Within DFT (r2SCAN), a (113) slab of AcPt2Pb2 intermetallic (#129) (remark: perhaps lowered by a distortion) is found to have a surface energy of 0.66 J/m².

Within DFT (r2SCAN), a (210) slab of lanthanum rhodium silicide (LaRhSi) (#198) is found to have a surface energy of 1.33 J/m².

Within DFT (PBE), the (001) surface of TlNi2S2 (I4/mmm) (no spin) is found to have a surface energy of 0.13 J/m².

The (011) surface of IrPtSi3 (Pnma) was studied in DFT (r2SCAN), where its surface energy equals 1.51 J/m².